Task: estimate the r²SCAN result for an O atom (of a hydroxyl; neighbours Zn at 1.95 Å (which has 4 O), Zn at 2.17 Å (4 O), In at 2.27 Å (6 O); H at 0.972 Å; 0.97 Å from the defect) at interstitial H (charge -1; as a hydroxyl; nearest metals Zn at 2.3 Å, In at 2.4 Å, Zn at 2.4 Å, Zn at 2.5 Å and Zn at 2.8 Å) in glassy InGaZnO4 (remark: such values missed their lab check; a learned potential made the glass; it may ionize in a larger cell; metals trap two of the electrons, and in HSE06 such forms are almost never as stable as charge +1; includes a lasting rearrangement of the glass).
Answer: ¹⁷O C_Q -5.32 MHz and electric field gradient asymmetry parameter 0.36

Task: estimate the r2SCAN on r2SCAN+rVV10 geometries result for low-density non-crystalline SiO2 (108-atom supercells, 5 samples) (remark: the glass is a bond-switching model).
Answer: computed median HOMO–LUMO gap at the Γ point, tail states included 6.42 eV

Q: What does DD-PBE0 give for H_i defect in amorphous Ga-Zn oxide, cation ratio Ga:Zn = 1:5 (realization no. 4 of the 150-atom cell) (remark: a learned potential made the glass; not checked against measurements)?
A: The thermodynamic transition level (+1/-1) below EC (most favorable site per charge state, only hydride configurations at q = -1) is 0.03 eV and the energy separation EC − ET for the +1/-1 transition between the lowest-energy sites of the two charge states is 0.03 eV.

Q: What does LAK + Landauer transport give for interstitially dissolved hydrogen at the asymmetric 70° boundary between (10 -6 -4 1) and (8 -6 -2 -9) facing planes in hcp ruthenium (number 3 of 112 candidate sites, most stable first, ranked by a machine-learned force field, solute areal density 0.99 nm⁻²) (remark: the same calculation in r2SCAN missed its lab check on pure metals' clean boundaries)?
A: The added area-specific resistance vs. the undoped boundary is -0.010 fΩ m², the RA product is 0.755 fΩ m², the mean electron reflection probability for incidence from the (10 -6 -4 1) grain is 51.5 %, the mean electron reflection probability for incidence from the (8 -6 -2 -9) grain is 57.3 % and the area-normalized Landauer conductance is 0.7202 ×10¹⁵ S/m².

Q: What does B3LYP-D4/C-PCM with no outer waters give for [Fe(CH3O3S)(H2O)5]²⁺(aq) (octahedral, sextet, ligand bound by 1 sulfuryl O; ligand, in any protonation state: methanesulfonate)?
A: The bond length r(O-H) at the H bearing the most positive charge is 0.974 Å, the zero-point vibrational energy (ZPVE) is 462.2 kJ mol⁻¹ and the Fe coordination number is 6.

Task: estimate the CCSD(T)//ωB97X-D3(BJ) result for gaseous Zr(SiH3)4 (name: tetrakis(silyl)zirconium) (remark: not checked against measurements).
Answer: IE_v 9.03 eV, adiabatic IP (cation undergoes rearrangement) 6.42 eV, electron affinity at the fixed neutral geometry 2.16 eV, adiabatic electron affinity (EA_a) 2.53 eV and anion vertical detachment energy 2.69 eV

Task: estimate the r2SCAN-D4//ωB97X-D3(BJ) result for the gas-phase dissociation SnMe2(NH2)2 → SnMe2(NH2) + NH2 (remark: not checked against measurements).
Answer: bond dissociation energy at 0 K 2.94 eV

Task: estimate the r2SCAN+rVV10 result for the etch step (*Si)3SiH + HF(g) → (*Si)3SiF + H2(g) (HF replacing H) on H-terminated Si(111) with one H per top-layer Si atom (periodic surface cell, 1.15 nm² in area).
Answer: ZPE correction to Ea (from the adsorbed state) -0.09 eV, zero-point energy correction to the transition-state energy, relative to the separated reactants -0.05 eV, zero-point energy contribution to the adsorption energy prior to reaction 0.04 eV and ZPE correction to the reaction energy (separated reactants → separated products) -0.12 eV

Task: estimate the scalar-relativistic r2SCAN result for an isolated system of one neutral selenium atom and one neutral silver atom (lowest-energy spin-unrestricted solution found).
Answer: expectation value of S² at a separation of 2.2 Å 0.76

Q: What does HSE06 on r2SCAN geometries give for Ti on Si's site at the Si core of the basal 90° Shockley partial in SiC (P63mc) (4H polytype, Burgers vector 1/3⟨1-100⟩, line along ⟨11-20⟩, glide plane (0001), core structure: glide set, with the single-period reconstruction, one defect per 12.3 Å of line) (remark: not checked against measurements)?
A: The thermodynamically stable defect charge state at the core, midgap Fermi level is 0.00 e, the stable q (bulk site, EF − EV = Eg/2) is 0.00 e, the (+2/+1) transition level above the bulk valence band maximum for the defect at the dislocation core is 0.98 eV, the (+1/0) transition level above the bulk valence band maximum for the defect at the dislocation core is 1.18 eV and the (0/-1) transition level above the bulk valence band maximum for the defect in bulk material is 3.00 eV.

Q: What does TASK give for H_i point defect near the interface of a-Al2O3 on a-InGaZn4O7 (depth of 0.8 Å in amorphous Al2O3 from interface 1, 1 O neighbor(s) in charge state +1, 1 Ga neighbor(s) in charge state -1) (remark: one site in one model; shallow levels aren't counted; includes a wider rearrangement of the stack)?
A: The stable charge state at the a-InGaZn4O7 VBM is 1 e and the thermodynamically stable charge state for EF at the a-InGaZn4O7 CBM is -1 e.

Q: What does GGA-PBEsol give for wurtzite AlN co-doped with Ca (8.33% of cation sites) and Hf (8.33% of cation sites) ((0001) film, +1% epitaxial strain, one Al40Ca4Hf4N48 SQS supercell, single-domain state) (remark: the same calculation in r2SCAN+rVV10 missed its lab check)?
A: The d33,f along the film normal is 8.70 pm/V.